First-principles data

Calculations on a 2D sheet of WPtS4 (tungsten platinum sulfide) with PBE (remark: doubtful) yield a work function of 4.78 eV.
Calculations on a 2D sheet of FeZnPBr with PBEsol (remark: not the ground state; doubtful) yield a work function of 5.40 eV.
With PBEsol, we obtain for a 2D sheet of NbTeSe a work function of 4.73 eV.
With PBEsol, we obtain for a 2D sheet of TiSeTe (remark: doubtful) a work function of 5.02 eV.
With PBE, we obtain for a sheet of TiPtSTe3 (-0.75% biaxial strain in its plane) (remark: doubtful) a work function of 4.39 eV.
Calculations on a 2D sheet of gallium sesquitelluride (Ga2Te3) (using the In2Te3 cell parameters) with PBE+D4 yield a work function of 5.35 eV.
With r2SCAN+rVV10, we obtain for a 2D sheet of TiVS4 (titanium vanadium sulfide) a work function of 6.03 eV.
Calculations on a 2D sheet of Sn2Zr2Te3Se5 (using the Zr2Ti2Te3Se5 cell parameters) with PW91 yield a work function of 5.09 eV.
Calculations on a 2D sheet of Nb2CS2 (uniaxial strain of +3% parallel to the shortest primitive vector, no Poisson relaxation) with PBE yield a work function of 5.62 eV.
Calculations on a 2D sheet of VSnTe4 (vanadium tin telluride) with vdW-DF-cx yield a work function of 4.96 eV.
With HSEsol, we obtain for a 2D sheet of titanium(IV) telluride (TiTe2) (remark: doubtful: this k-mesh is coarse for a metal) a work function of 4.89 eV.
With WC, we obtain for a 2D sheet of Sn2Zr2SSe7 (ΔL/L0 = +2.4% along the in-plane direction orthogonal to a shortest lattice vector, other dimensions clamped) a work function of 5.93 eV.
With r2SCAN, we obtain for a 2D sheet of niobium(IV) selenide (NbSe2) (ε_biax = -0.5% in plane) a work function of 5.70 eV.
With LDA, we obtain for a 2D sheet of tungsten(IV) sulfide (WS2) (uniaxial strain of +6% parallel to the shortest primitive vector, no Poisson relaxation) a work function of 5.99 eV.
Calculations on a sheet of NbMoSe4 with optB88-vdW yield a work function of 5.72 eV.
With PBE, we obtain for a 2D sheet of carbon (C) (remark: doubtful) a work function of 4.24 eV.
Calculations on a 2D sheet of PdTaNbSe6 (palladium tantalum niobium selenide) (ε_biax = +2.4% in plane) with LDA yield a work function of 5.50 eV.
Calculations on a 2D sheet of NbMoO4 (niobium molybdenum oxide) (ε_biax = +2.4% in plane) with PBEsol yield a work function of 7.29 eV.
Calculations on a sheet of SnV2S6 (on the lattice of SnPt2S6) with PBEsol (remark: doubtful) yield a work function of 5.90 eV.
With PBEsol, we obtain for a 2D sheet of HfVS4 (hafnium vanadium sulfide) a work function of 5.80 eV.
With LDA, we obtain for a 2D sheet of CrAsSe4 (ε_biax = +3% in plane) a work function of 5.86 eV.
Calculations on a 2D sheet of TiHfSe2Te2 (uniaxial strain of +1.5% parallel to the shortest primitive vector) with PBE (remark: doubtful) yield a work function of 4.84 eV.
With PBE, we obtain for a 2D sheet of GeGa2Te4 a work function of 4.90 eV.
With PBEsol, we obtain for a 2D sheet of SnZrS2Se2 (uniaxial strain of +2% parallel to the shortest primitive vector, no Poisson relaxation) (remark: doubtful) a work function of 6.18 eV.
Calculations on a 2D sheet of ReSSe with revPBE (remark: doubtful) yield a work function of 4.12 eV.
Calculations on a 2D sheet of vanadium(IV) telluride (VTe2) with LDA yield a work function of 4.86 eV.
With PBE, we obtain for a 2D sheet of HfVS2Se2 (ε_biax = +0.5% in plane) a work function of 5.62 eV.
Calculations on a sheet of TaSe2 (+1% uniaxial strain in its plane, at right angles to a shortest lattice vector) with PBEsol yield a work function of 5.45 eV.
Calculations on a 2D sheet of Zr3SnS8 (zirconium tin sulfide) with PBE yield a work function of 6.51 eV.
With r2SCAN, we obtain for a 2D sheet of CrMnS2Br2 (using the CoCrS2Br2 cell parameters) (remark: doubtful) a work function of 5.28 eV.
With PBEsol, we obtain for a 2D sheet of CoSb2Te4 (ε_biax = +1.5% in plane) a work function of 4.22 eV.
With PBEsol, we obtain for a 2D sheet of Cd2AsBr (remark: doubtful) a work function of 4.76 eV.